Crystal & Space group & System & Functional & Remark & Result \\
\hline
(111) BaF2 surface & - & reaction Ba(C2H5)* + F* + C2H6(g) → Ba(C2H5)2* + HF(g) at a top Ba atom (originally bonded to 7 F), 1.48 nm² cell & ωB97M-V//r2SCAN+rVV10 & not checked against measurements & reaction energy of the ligand's uptake 3.17 eV \\
HI on Mo(110) precovered with 1.7 ethylbenzene molecules per nm² & - & 1.75 nm² cell, PhEt: ethylbenzene & rev-vdW-DF2 & this method missed its lab check on clean surfaces; an adsorbed state may be short-lived; the search may have missed a lower arrangement of the layer; the clean surface's cell may differ in width & change in adsorption energy from the clean surface (positive if weaker) 0.06 eV \\
wurtzite GaN & P63mc & Be on Ga's site next to P on N's site, in its lowest form at each charge & DD-r2SCAN & not checked against measurements & transition level above valence band (+1/0) 0.88 eV; pressure coefficient of the transition level's height above the valence band (+1/0) -6 meV/GPa; pressure coefficient of the transition level's depth below the conduction band (+1/0) 43 meV/GPa \\
bare 4H-SiC(11-20) & - & etch step CCl4(g) → CCl3 (on 1 Si) + Cl (on 1 Si), where the CCl3 is held only through its Cl, with no bond from its C to the surface (CCl4 breaking its C-Cl bond), 1.07 nm² cell & RPBE//r2SCAN+rVV10 & not checked against measurements; a far lower form of the product probably exists & reverse barrier 0.19 eV \\
polar o-Hf0.5Zr0.5O2 with 12.5% of the cations replaced by Cr and 3.12% of the O sites left vacant as compensation & - & stress-free, one quasi-random Hf14Zr14Cr4O62 cell, uniform polarization reversal with the polar and spacer layers swapping roles & r2SCAN+rVV10 & - & mean travel of the anions relative to the cations 0.420 Å; effective charge of an anion over its travel -1.94 e \\
Zn2SnO4 (P4122) with 12.5% of the Sn sites occupied by Ta (1.5×10²¹ cm⁻³) & - & periodic array of neutral dopants, at the undoped r2SCAN lattice, no spin-orbit coupling & TASK on r2SCAN geometries & not checked against measurements & number of free electrons per dopant 1 \\
O vacancy with 2 H atoms added near the interface between amorphous SiO2 and β-Ga2O3(-201) & - & 1.0 Å into the β-Ga2O3 from interface 1 & TASK & one site in one model; a metastable level in HSE06; the passivant doesn't stay bonded at the defect; its depth differs with its charge; the same calculation in HSE06 missed its lab check & transition level above valence band of β-Ga2O3 (+2/+1) 2.73 eV \\
amorphous InGaZnO_x (In/Ga/Zn molar ratio 4/1/1) & - & In atom (bonded to 5 O; 3.92 Å from the defect) at an O vacancy holding two H (charge +2; as one H on metal and a hydroxyl; the missing O was bonded to 3 In and 1 Zn; nearest metals In at 2.1 Å, In at 2.3 Å, Zn at 2.3 Å, In at 2.6 Å and Ga at 3.3 Å) & LAK on r2SCAN geometries & such values missed their lab check, which had only other elements; a learned potential made the glass & quadrupole coupling C_Q of ¹¹⁵In -106 MHz \\